Simulation summary

Ca10MgCd intermetallic in I4/mmm, tetragonal was studied in MACE-MPA-0 (machine-learned potential), where its lowest optical phonon at the zone centre (negative if imaginary) equals 49.14 cm⁻¹.
Li3SbSe2Te2 in Cmm2, orthorhombic was studied in HISS, where its lowest optical phonon at the zone centre (negative if imaginary) equals 45.25 cm⁻¹.
Within GGA-PBEsol, YLi4Ag intermetallic in F-43m, cubic is found to have a lowest optical phonon at the zone centre (negative if imaginary) of 76.43 cm⁻¹.
CdCo3Al2 in P4/mmm was studied in PET-OMat-S (machine-learned potential), where its lowest optical phonon at the zone centre (negative if imaginary) equals 115.7 cm⁻¹.
B2NP in R3m, rhombohedral was studied in SevenNet-l3i5 (machine-learned potential) (remark: doubtful: it relaxed to a cell whose proportions differ from the given one's by over 8%), where its lowest optical phonon at the zone centre (negative if imaginary) equals 278.4 cm⁻¹.
Within PET-OMat-S (machine-learned potential), MgYZn2In intermetallic in I-4m2, tetragonal is found to have a lowest optical phonon at the zone centre (negative if imaginary) of 87.51 cm⁻¹.
zirconium arsenide (Zr3As) in Pm-3n, cubic was studied in PET-OMat-S (machine-learned potential), where its lowest optical phonon at the zone centre (negative if imaginary) equals 61.86 cm⁻¹.
Within HSE, manganese gallium carbide (Mn2GaC) in P6_3/mmc, hexagonal (lattice fixed to that of Mo2GaC) is found to have a lowest optical phonon at the zone centre (negative if imaginary) of 75.61 cm⁻¹.